Simulation summary

## tetragonal VFe6Ga (P4/mmm), Al substituting for Ga, 1 in 4
PET-OMat-S (machine-learned potential) results
substitution energy: -0.46 eV

## orthorhombic Sc2S3(001) slab (Fddd), 10.9 Å film
r²SCAN results
electron affinity: 4.01 eV